DFT (r2SCAN) run on WPt2Ni [#139] finished: near-Fermi-level density of states (DOS, window half-width ≈ 0.2 eV) = 0.638 states/eV per atom, average v_F = 3.697 10⁵ m/s
DFT (LDA) run on ZrTi3Se8 [#166], two-dimensional structure, N = 2 layers finished: near-Fermi-level density of states (DOS, window half-width ≈ 0.2 eV) = 0.179 states/eV per atom
HSEsol run on TiNb2(100) surface [#139], 11.4 Å thick finished: calculated band gap = 0.00 eV
HSE12 run on Ir3RhAl4 [I4/mmm], (100) surface, 6.3 Å film finished: near-Fermi-level density of states (DOS, window half-width ≈ 0.2 eV) = 0.330 states/eV per atom
revTPSS run on BaI4 [P-1] (remark: doubtful: it includes the strain energy of another functional's geometry) finished: E_form = -1.26 eV per atom
hybrid DFT (HSE06) run on In7GaAs4Sb4 [#6] finished: calculated energy separation between the highest filled and lowest empty states = 0.017 eV
DFT (r2SCAN) run on SnGe3(110) surface [#25], H-passivated thin film, t = 7.1 Å finished: surface formation energy with respect to the bulk and H2 molecules = 0.449 J m⁻²
DFT (r2SCAN) run on Sn4Ge3Si5 [Pm], neutral Si interstitial, 24-atom cell finished: max. displacement of host atoms = 1.337 Å
HISS+SOC run on In3GaSb3As [#6] finished: calculated band gap = 0.40 eV
DFT (PBEsol) run on Ti2Pt2Pd [#127], Pt-site Zn, 1/12 substitution finished: ΔE_sub = 1.30 eV
HSEsol run on Ti2Nb3N5 [C2/m], (010) surface, 4.3 Å film (remark: doubtful: it includes the strain energy of another functional's geometry) finished: surface energy per unit area = 1.54 J m⁻²
HSE06+D3(BJ) run on La2GeI2 [#164], two-dimensional structure, N = 3 layers finished: conduction band minimum below the vacuum level = 4.48 eV
rev-vdW-DF2 run on Ag3CuIn3 [P63/mmc], (10-11) surface, 7.6 Å film finished: WF = 4.23 eV
DFT (PBEsol) run on In5As2Sb3 [C2/m], neutral O interstitial, 30-atom cell finished: near-Fermi-level density of states (DOS, window half-width ≈ 0.4 eV) = 0.448 states/eV per atom
DFT (PBEsol) run on Na2TaBiO6 [#146], Na-site Cd (site 2 of 2), 1/8 substitution finished: ΔE_sub = 1.16 eV
r²SCAN-L run on HfZrFe4 [F-43m], neutral Hf vacancy, 24-atom cell, from the pure elements (remark: doubtful: it includes the strain energy of another functional's geometry) finished: energy of formation = 3.07 eV